DFT results

Calculations on SiMe2Cl2 adsorbed on α-cristobalite SiO2(101) with 2.4 OSiMe3 and 2.4 OH per nm² (associative (non-dissociative) adsorption at 0.61 nm⁻²) with r2SCAN+rVV10 (remark: one of several forms of this termination) yield a deformation energy of the surface of 0.06 eV, a deformation energy of the adsorbate of 0.00 eV, an interaction energy of the deformed adsorbate and surface of -0.48 eV and a nonlocal dispersion term of the adsorption energy of -0.36 eV.

With optB88-vdW//rev-vdW-DF2, we obtain for the dissociation of adsorbed SiHCl$_{2}$ into adsorbed SiCl$_{2}$ and H on the Ni/Si-terminated NiSi(111) surface (remark: not checked against measurements) a reaction energy (each species adsorbed separately) of -0.50 eV.

Calculations on the InHCl$_{2}$···AlH$_{2}$Cl product complex formed by gas-phase ligand exchange between InCl$_{3}$ and AlH$_{3}$ (singlet spin state) with r2SCAN-D4//ωB97X-D3(BJ) (remark: not checked against measurements) yield an enthalpy at 298 K relative to the separated reactants of -215.4 kJ/mol.

With PBE0-D3(BJ)//ωB97X-D3(BJ), we obtain for the gas-phase oxidative addition IrCl3 + NH3 → IrH(NH2)Cl3 (remark: the same calculation in ωB97M-V missed its lab check on transition metals' reaction enthalpies; a ground state's spin is unsure; strong spin-orbit coupling is left out) a reaction enthalpy at 298 K of -48.7 kJ/mol.

With HSE06 + Boltzmann transport with a constant mean free path, we obtain for AuCd-type MoIr (r²SCAN geometry, b < a < c setting) (remark: not checked against measurements) a transverse orbital magnetoresistance Δρ/ρ (averaged over three axes, with field times mean free path at 100 T nm) of 0.85 %, a transverse orbital magnetoresistance Δρ/ρ (averaged over three axes, with field times mean free path at 1000 T nm) of 19 %, a longitudinal orbital magnetoresistance Δρ/ρ (averaged over three axes, with field times mean free path at 100 T nm) of 0.20 % and a longitudinal orbital magnetoresistance Δρ/ρ (averaged over three axes, with field times mean free path at 1000 T nm) of 4.4 %.

Calculations on Cu(hfac)(vtms) adsorbed on Al-terminated θ-CuAl2(001) (hfac: hexafluoroacetylacetonate, vtms: vinyltrimethylsilane, SiC5H12) with detailed balance with unit sticking on optB88-vdW//rev-vdW-DF2 (remark: the same calculation in rev-vdW-DF2 missed its lab check on binding energies) yield a log10 of the desorption rate constant in s⁻¹ (200 °C) of -19.5, a log10 of the desorption rate constant in s⁻¹ (300 °C) of -12.7 and a log10 of the desorption rate constant in s⁻¹ (400 °C) of -8.0.

Calculations on the Mo/Si/Mo sandwich with bcc (110) leads and an Si coverage of 3.6 atoms/nm² (stacking from bottom to top, close-packed rows parallel) with r²SCAN (remark: this method missed its lab check; an idealized interface; the parted faces rebuild) yield a work of separation (at the weakest cut) of 5.44 J/m².

With RPBE//rev-vdW-DF2, we obtain for the reaction dmpd* → CH3C(CH)CHC(CH2)CH3* + H* on Ru(0001) (dmpd: 2,4-dimethylpentadienyl) an activation barrier from the adsorbed reactant of 0.35 eV.

With r²SCAN, we obtain for Cl migration by the interstitial mechanism in β-Ga2O3 in C2/m (path: the lowest for long-range travel along one line, charge +1) (remark: a rival form or path lies close; it may have changed its form; not checked against measurements) a migration barrier at -2% biaxial strain in the (001) plane of 0.218 eV.

Calculations on an In atom (bonded to 5 O; 2.92 Å from the defect) at interstitial H (charge -1; as H on metal; nearest metals In at 1.9 Å, In at 2.0 Å, Ga at 2.6 Å, In at 2.9 Å and Ga at 3.4 Å) in amorphous In-Ga oxide (In:Ga = 1:1) with LAK on r2SCAN geometries (remark: such values missed their lab check, which had only other elements; a learned potential made the glass; usually not the lowest form at this charge; includes a lasting rearrangement of the glass) yield a quadrupole coupling C_Q of ¹¹⁵In of 334 MHz.

Calculations on W on Ge's site in diamond-cubic Ge in Fd-3m (neutral, 2 unpaired electrons) with GGA-PBEsol (remark: from a small supercell, whose images affect the defect strongly; the host's gap nearly or wholly closes in this functional) yield an on-site force constant of W (in any direction) of 15.8 eV/Å².

Calculations on a C atom (bonded to 2 H, O and C) of intact adsorbed SiMe3(OEt) on hydroxylated m-HfO$_{2}$($\bar{1}$11) with terminal and bridging OH coverages of 2.3 and 2.3 nm⁻² (at a coverage of 0.76/nm²) with r2SCAN+rVV10 yield a shortest bond length C-H of 1.08 Å, a longest bond length C-H of 1.09 Å, a bond length C-O of 1.47 Å, a bond length C-C of 1.51 Å and a height above the adsorbate-free surface's top heavy atom of 1.3 Å.

With HSE, we obtain for polar orthorhombic (Pca21) HfO2 with Co on 6.25% of the cation sites and compensating vacancies on 3.12% of the O sites (stress-free, one quasi-random Hf30Co2O62 cell) (remark: not checked against measurements) a mean optical permittivity of 4.35.

With r²SCAN, we obtain for an O atom (neighbours Zn at 1.99 Å (which has 4 O), Zn at 2.04 Å (4 O), Zn at 2.08 Å (5 O), In at 2.20 Å (6 O); 2.51 Å from the defect) at interstitial H (charge -1; as H on metal; nearest metals Zn at 1.6 Å, Zn at 1.9 Å, In at 2.5 Å, Zn at 2.7 Å and In at 2.8 Å) in amorphous InGaZnO$_{4}$ generated with a cooling rate of 3 K/ps (remark: not checked against measurements; a learned potential made the glass; usually not the lowest form at this charge; includes a lasting rearrangement of the glass; without the cell's charged background, about 0.2 eV higher per unit of positive charge; with the core hole its sign may differ) an initial-state O 1s binding-energy shift (relative to its element's mean in the defect-free film) of -0.25 eV and an initial-state O 1s binding-energy shift (relative to the same atom without the defect) of -0.28 eV.

Calculations on the reaction RuCp2 → C10H9Ru* + H* (by C-H scission, with the H going to the surface's N; RuCp2 = bis(cyclopentadienyl)ruthenium) at a full inhibitor layer of butanal (bound by butanal → C4H7O* + ½ H2; 5.6 per nm²), less one molecule per cell, on bare TiN(100) slab (supercell area 1.78 nm², p$_{gas}$ = 10 Pa) with transition-state theory on optB88-vdW//r2SCAN+rVV10 (remark: not checked against measurements; a spectator ligand has slipped on or left its metal; an unconfirmed saddle; with estimated vibrations) yield a log10 of the rate constant of the reaction from the adsorbed state in s⁻¹ (250 °C) of -18.0.

With a collision-limit estimate on ωB97M(2)//PBE0-D3(BJ), we obtain for the gas-phase reaction [CaBr2]2 → 2 CaBr2 (remark: not checked against measurements) a log10 of an upper bound on the high-pressure rate constant in s⁻¹ (200 °C) of -5.3, a log10 of an upper bound on the high-pressure rate constant in s⁻¹ (300 °C) of -1.4 and a log10 of an upper bound on the high-pressure rate constant in s⁻¹ (400 °C) of 1.4.